Calculations on cubic SrTiO3 (Pm-3m) doped with Nb on 12.5% of the Ti sites (2.1×10²¹ cm⁻³) (periodic array of neutral dopants, at the undoped r2SCAN lattice, no spin-orbit coupling) with LAK on r2SCAN geometries (remark: not checked against measurements; forms that distort the whole host were lower) yield a mean energy of the Nb d level in the conduction band (above the valence band edge) of 5.11 eV, a bottom of the Nb d level in the conduction band (above the valence band edge) of 4.85 eV, a top of the Nb d level in the conduction band (above the valence band edge) of 5.41 eV, a filling of the Nb d level in the conduction band of 0.0 % and a share on Nb of the Nb d level in the conduction band of 29 %.